Relaxed structures from a DFT study of Cr at the coincidence interface of Ru(0001) with Ti-terminated TiN(111)

They can include metastable forms and reference structures, such as a clean host or a free molecule. Learned potentials proposed many of the starting structures, and made any amorphous part.

A slab (CrN39Ru96Ti52, net moment 2.6 μB), relaxed in r2SCAN with the first 42 atoms held:
188
Lattice="10.8172 0 0 -5.4086 9.368 0 0 0 33.02" pbc="T T F"
N 9.146 0.509 12.517
N 1.241 1.209 12.483
N 4.123 1.935 12.506
N 7.038 2.648 12.53
N -0.829 3.342 12.506
N 2.091 4.081 12.517
N 4.997 4.837 12.53
N -2.904 5.509 12.53
N 5.836 7.718 12.506
N -2.106 8.404 12.517
N 0.021 6.216 12.559
N 2.923 7.017 12.559
N 0.777 9.129 12.559
Ti 0.005 0.037 13.664
Ti 2.873 0.724 13.664
Ti 5.772 1.468 13.702
Ti 8.705 2.208 13.712
Ti 0.844 2.865 13.664
Ti 3.782 3.613 13.712
Ti 6.649 4.331 13.696
Ti -1.25 5.003 13.702
Ti 1.758 5.74 13.688
Ti 4.608 6.523 13.702
Ti -3.357 7.173 13.712
Ti -0.503 7.863 13.688
Ti 2.466 8.76 13.688
Ru 1.241 1.209 15.93
Ru 3.972 1.2 15.915
Ru 6.758 1.179 15.923
Ru 9.415 1.167 15.922
Ru 2.525 3.518 15.922
Ru 5.323 3.512 15.897
Ru -0.117 3.578 15.915
Ru 8.022 3.593 15.897
Ru 3.865 5.813 15.923
Ru 6.602 5.89 15.897
Ru -1.492 6.002 15.923
Ru 5.276 8.216 15.915
Ru -2.811 8.309 15.922
Ru 1.175 5.907 16.024
Ru 2.613 8.171 16.024
Ru -0.067 8.285 16.024
Cr -0.002 6.261 4.38
Ti 10.809 0.005 6.494
Ti 2.907 0.727 6.496
Ti 5.817 1.441 6.496
Ti 8.731 2.17 6.495
Ti 0.816 2.912 6.486
Ti 3.732 3.618 6.495
Ti 6.657 4.334 6.493
Ti -1.236 5.073 6.523
Ti 1.63 5.782 6.527
Ti 4.565 6.494 6.495
Ti -3.314 7.208 6.485
Ti -0.415 7.908 6.528
Ti 2.474 8.638 6.49
N 4.566 0.256 7.619
N 7.48 0.966 7.61
N -0.424 1.688 7.606
N 2.488 2.411 7.605
N 5.4 3.132 7.606
N 8.307 3.841 7.615
N 0.41 4.568 7.646
N 3.332 5.294 7.619
N 6.237 6.015 7.606
N -1.673 6.732 7.647
N 4.152 8.176 7.611
N -3.751 8.893 7.606
N 1.244 7.457 7.65
Ti 9.141 0.489 8.819
Ti 1.241 1.211 8.812
Ti 4.154 1.931 8.823
Ti 7.06 2.648 8.821
Ti -0.842 3.366 8.832
Ti 2.083 4.09 8.83
Ti 4.99 4.814 8.821
Ti -2.922 5.527 8.83
Ti 2.912 6.977 8.838
Ti 5.819 7.694 8.821
Ti -2.092 8.417 8.83
Ti 0.822 9.139 8.839
Ti -0.003 6.252 8.869
N 10.809 0.006 10.063
N 2.905 0.732 10.065
N 5.81 1.452 10.079
N 8.72 2.163 10.071
N 0.824 2.89 10.066
N 3.741 3.619 10.072
N 6.649 4.329 10.076
N -1.257 5.043 10.085
N 1.665 5.775 10.094
N 4.577 6.497 10.077
N -3.33 7.209 10.072
N -0.423 7.935 10.094
N 2.485 8.656 10.086
Ti 4.563 0.242 11.334
Ti 7.469 0.971 11.331
Ti -0.428 1.679 11.321
Ti 2.484 2.417 11.321
Ti 5.387 3.137 11.322
Ti 8.314 3.835 11.324
Ti 0.417 4.568 11.337
Ti 3.329 5.304 11.332
Ti 6.245 6.023 11.323
Ti -1.668 6.721 11.335
Ti 4.151 8.184 11.333
Ti -3.743 8.895 11.321
Ti 1.242 7.455 11.363
Ru -0.114 2.002 18.044
Ru 2.601 1.982 18.045
Ru 6.646 4.331 18.031
Ru -4.182 9.01 18.045
Ru 5.324 1.983 18.056
Ru 8.019 2.007 18.056
Ru 1.227 4.331 18.074
Ru 3.947 4.304 18.056
Ru -1.475 4.36 18.056
Ru 2.586 6.646 18.111
Ru -2.845 6.681 18.056
Ru -0.136 6.69 18.111
Ru 5.274 6.651 18.056
Ru -1.462 9.024 18.073
Ru 1.263 9.025 18.11
Ru 3.948 9.006 18.073
Ru 1.237 1.207 20.157
Ru 3.946 1.214 20.17
Ru 6.658 1.22 20.176
Ru 9.356 1.212 20.168
Ru -0.123 3.55 20.17
Ru 2.59 3.542 20.168
Ru 5.3 3.545 20.167
Ru 7.998 3.556 20.167
Ru -1.485 5.895 20.176
Ru 1.229 5.886 20.196
Ru 3.947 5.874 20.176
Ru 6.639 5.888 20.167
Ru -2.826 8.237 20.168
Ru -0.116 8.243 20.197
Ru 2.599 8.23 20.196
Ru 5.298 8.226 20.169
Ru -0.115 1.99 22.329
Ru 2.586 1.986 22.329
Ru 5.292 1.988 22.333
Ru 8 1.99 22.333
Ru -1.47 4.332 22.333
Ru 1.234 4.327 22.33
Ru 3.938 4.327 22.333
Ru 6.643 4.331 22.322
Ru -2.825 6.676 22.333
Ru -0.12 6.673 22.333
Ru 2.588 6.671 22.333
Ru 5.29 6.672 22.333
Ru -4.176 9.017 22.329
Ru -1.473 9.017 22.33
Ru 1.236 9.017 22.333
Ru 3.943 9.016 22.331
Ru 1.234 1.208 24.471
Ru 3.938 1.208 24.47
Ru 6.643 1.209 24.468
Ru 9.348 1.207 24.47
Ru -0.119 3.548 24.47
Ru 2.585 3.549 24.469
Ru 7.994 3.55 24.468
Ru 5.292 3.55 24.468
Ru -1.472 5.891 24.468
Ru 1.234 5.89 24.472
Ru 3.94 5.891 24.468
Ru 6.643 5.89 24.468
Ru -2.822 8.235 24.469
Ru -0.119 8.234 24.472
Ru 2.587 8.234 24.472
Ru 5.292 8.234 24.47
Ru -0.119 1.988 26.514
Ru 2.588 1.99 26.514
Ru 5.292 1.991 26.515
Ru 7.995 1.99 26.515
Ru -1.472 4.329 26.515
Ru 1.233 4.331 26.514
Ru 3.94 4.33 26.515
Ru 6.643 4.331 26.514
Ru -2.822 6.671 26.515
Ru -0.118 6.674 26.513
Ru 2.586 6.67 26.513
Ru 5.293 6.67 26.515
Ru -4.173 9.013 26.514
Ru -1.469 9.015 26.514
Ru 1.237 9.014 26.513
Ru 3.939 9.014 26.514
